Simulation summary

Task: estimate the r2SCAN result for the Σ11 (554)/(-1-18)[1-10] asymmetric tilt grain boundary in bcc Mo.
Answer: largest interstitial site radius, taken to the nearest atomic centre rather than the atom's surface 2.19 Å

Task: estimate the r2SCAN result for the diamond-structure Si asymmetric tilt GB (Σ = 3, GB planes (77-5) and (-1 -1 11), tilt axis [1-10]) (remark: a lower structure may exist; may depend on the cell's size).
Answer: largest interstitial site radius, taken to the nearest atomic centre rather than the atom's surface 3.12 Å

Q: What does r2SCAN give for fcc iridium bicrystal with a Σ3 (111) symmetric tilt boundary, common axis [1-10]?
A: The largest interstitial site radius, taken to the nearest atomic centre rather than the atom's surface is 1.93 Å.

Task: estimate the r2SCAN result for the Σ73 (830)[001] symmetric tilt grain boundary in fcc Al.
Answer: largest interstitial site radius, taken to the nearest atomic centre rather than the atom's surface 2.38 Å

Q: What does r2SCAN give for the Σ19 (116)[1-10] symmetric tilt grain boundary in rock-salt MgO?
A: The largest interstitial site radius, taken to the nearest atomic centre rather than the atom's surface is 2.62 Å.

Q: What does r2SCAN give for the Σ5 (310)[001] symmetric tilt grain boundary in bcc W?
A: The largest interstitial site radius, taken to the nearest atomic centre rather than the atom's surface is 2.23 Å.

Q: What does r2SCAN give for the Σ21 (4-21)[11-2] symmetric tilt grain boundary in diamond-cubic Ge?
A: The largest interstitial site radius, taken to the nearest atomic centre rather than the atom's surface is 2.89 Å.

Q: What does r2SCAN give for the Σ7 (321)[-111] symmetric tilt grain boundary in rock-salt HfN?
A: The largest interstitial site radius, taken to the nearest atomic centre rather than the atom's surface is 2.17 Å.